First-principles data

Mg4PdPt5 in Pmmm, no. 47 / r²SCAN / number of electrons in occupied 4d states per Pd atom: 9.4 / centroid of the occupied Pd 4d PDOS (EF = 0): -2.57 eV / number of electrons in occupied 5d states per Pt atom: 9.3 / centroid of the occupied Pt 5d PDOS (EF = 0): -3.06 eV
Y2Ru in P-62m, no. 189 / r²SCAN / mean Bader atomic volume of yttrium: 17.7 Å^3 / mean Bader atomic volume of ruthenium: 36.2 Å^3
LiCa2FeN2 in P42/mnm, no. 136 / r²SCAN / effective mass of electrons: 1.10 m_e
LaFeGe3 in Cmmm / r²SCAN / E_form: -0.42 eV/atom
Ba2Ag3AlSn4 in P-4m2, no. 115 / r²SCAN / total DOS at the Fermi energy calculated with SOC: 0.41 per eV per atom
Sc8Ta in I4/mmm, no. 139 / r²SCAN / ħω_p: 1.41 eV / root mean square (RMS) electron velocity on the Fermi surface: 1.26 ×10⁵ m/s / electrical resistivity times electron MFP: 34.9 ×10⁻¹⁶ Ω m² / lowest plasma frequency ωp: 1.32 eV / max. plasma freq.: 1.59 eV / ρλ product along the best axis: 28.6 ×10⁻¹⁶ Ω m²
GeBr2F10 in P21/c, no. 14 / r2SCAN+rVV10 / single-crystal elastic constant C44: 13.8 GPa / single-crystal elastic constant C55: 9.4 GPa / single-crystal elastic constant C66: 15.4 GPa / single-crystal elastic constant C15: -0.9 GPa / single-crystal elastic constant C25: -2.7 GPa / single-crystal elastic constant C35: 3.5 GPa
Ag2Au4In3 in C2/m, no. 12 / r²SCAN / bulk modulus: 89 GPa
Pd3AuZn8 in C2/m, no. 12 / r²SCAN / unscreened intraband plasma energy: 7.18 eV / minimum unscreened ħω_p over polarizations: 5.68 eV / lowest volume plasmon energy Ep: 13.28 eV / negative of the ratio of the real to the imaginary part of the permittivity at 633 nm: 0.71 / percentage of solar radiation absorbed by an opaque slab: 30 % / luminous transmittance T_lum for a 10 nm thin film: 38 %
CaCePt2As2 in P-3m1, no. 164 / r²SCAN / reflectance at a wavelength of 450 nm: 33 % / reflectance at a wavelength of 550 nm: 43 % / reflectance at a wavelength of 633 nm: 45 % / reflectance at a wavelength of 650 nm: 46 %
V4ZnInC2 in P-6m2 / r²SCAN / real part of the dielectric constant at a wavelength of 633 nm: 8.7 / dielectric loss factor ε″ at 633 nm wavelength: 26
Pt5InGe in P4/mmm / r²SCAN / single-crystal elastic constant C11: 283 GPa / single-crystal elastic constant C12: 194 GPa / single-crystal elastic constant C13: 166 GPa / single-crystal elastic constant C33: 284 GPa / single-crystal elastic constant C44: 75.7 GPa / single-crystal elastic constant C66: 104 GPa
BaMg2In in P4/nmm, no. 129 / r²SCAN / nearest-neighbour Mg–In distance: 2.98 Å / nearest-neighbour Ba–In distance: 3.60 Å
Ir2Cu3Zn3 in Pmmm / r²SCAN / number of electrons in occupied 5d states per Ir atom: 8.5 / centroid of the occupied Ir 5d PDOS (EF = 0): -2.86 eV / number of electrons in occupied 3d states per Cu atom: 9.8 / centroid of the occupied Cu 3d PDOS (EF = 0): -3.10 eV / number of electrons in occupied 3d states per Zn atom: 10 / centroid of the occupied Zn 3d PDOS (EF = 0): -7.52 eV
CaZn5Ga7 in Imm2, no. 44 / r²SCAN / computed energy gap: 0.00 eV
MgZr3Ti in C2/m, no. 12 / r²SCAN / mean Bader atomic volume of magnesium: 8.9 Å^3 / mean Bader atomic volume of zirconium: 27.9 Å^3 / mean Bader atomic volume of titanium: 16.9 Å^3